Simulation summary

We ran r²SCAN+rVV10 on a wurtzite Ga0.67Sc0.33N(0001) capacitor with short-circuited Mo(110) electrodes (8 cation planes thick, ordered alloy with zigzag chains of the rarer cation, bcc Mo strained to fit the film, single domain, at the interface that the polarization points away from) (remark: not checked against measurements; the electrode is strained by up to 5.2%; an interface reacted) and found that its areal density of contacts from the film's Sc to the electrode's Mo is 15.3 per nm², its shortest length of contacts from the film's Sc to the electrode's Mo is 2.76 Å and its mean length of contacts from the film's Sc to the electrode's Mo is 3.33 Å.